Simulation summary

[DFT-r2SCAN] gallium zinc oxide (amorphous, 1 Ga per 5 Zn), Zn atom (bonded to 5 O; 3.60 Å from the defect) at an O vacancy holding one H (charge +1; as H on metal; the missing O was bonded to 4 Zn; nearest metals Zn at 1.9 Å, Zn at 2.0 Å, Zn at 2.0 Å, Zn at 2.4 Å and Zn at 3.1 Å) (remark: not checked against measurements; a learned potential made the glass; without the cell's charged background, about 0.2 eV higher per unit of positive charge; with the core hole its sign may differ): initial-state Zn 1s binding-energy shift (relative to its element's mean in the defect-free film) = 0.06 eV, initial-state Zn 1s binding-energy shift (relative to the same atom without the defect) = -0.11 eV
[DFT-r2SCAN] indium zinc oxide (amorphous, 1 In per 5 Zn), Zn atom (bonded to 5 O; to 4 O without the defect; 2.57 Å from the defect) at interstitial H (charge +1; as a hydroxyl; nearest metals Zn at 2.2 Å, Zn at 2.4 Å, Zn at 2.6 Å, Zn at 2.7 Å and In at 2.8 Å) (remark: not checked against measurements; a learned potential made the glass; without the cell's charged background, about 0.2 eV higher per unit of positive charge; with the core hole its sign may differ): initial-state Zn 1s binding-energy shift (relative to its element's mean in the defect-free film) = -0.02 eV, initial-state Zn 1s binding-energy shift (relative to the same atom without the defect) = 0.05 eV